Computed values

When TaNb6 (space group I4/mmm, No. 139) is calculated with PBEsol, the electronic DOS in a window of about ±0.4 eV centered on the Fermi energy is 1.404 states/eV per atom.
When AgIn2SbTe2 (space group Cmc21, No. 36) is calculated with TM, the computed direct band gap is 0.282 eV.
When Se substituting for P in Ti4N2PSb (space group P-6m2) (1 in 4) is calculated with HSE06, the electronic DOS in a window of about ±0.4 eV centered on the Fermi energy is 0.387 states/eV per atom.
When a neutral vacant Te site (site 5 of 7) in WV3SeTe7 (space group Cm, No. 8) (36-site supercell) is calculated with rVV10 (remark: doubtful: it relaxed to a cell whose proportions differ from the given one's by over 8%), the electronic DOS in a window of about ±0.4 eV centered on the Fermi energy is 0.481 states/eV per atom, the spin polarization near the Fermi level is 6.65 %, the net μ_spin per cell is 10.76 μ_B and the maximum site-projected spin moment is 1.647 μ_B.
When the (100) surface plane of Sc2MnGe2 (space group P4/mbm, No. 127) (t_film = 9.8 Å) is calculated with HISS (remark: not the ground state), the computed bandgap energy is 0.00 eV.
When LiTaO2 (space group P63/mmc, No. 194) is calculated with r2SCAN (remark: doubtful), the effective mass of electrons is 1.63 mₑ.
We ran r2SCAN on a (100) thin film of BaCaZn (≈14-Å-thick layer with the outermost Ca substituted by Cd, indices in the ordered crystal's lattice basis) and found that its electronic DOS in a window of about ±0.2 eV centered on the Fermi energy is 0.944 states/eV per atom.
We ran LDA on the (010) surface plane of MgZn2S3 (space group Imm2, No. 44) (t_film = 17.4 Å) and found that its electron affinity (EA) is 4.29 eV.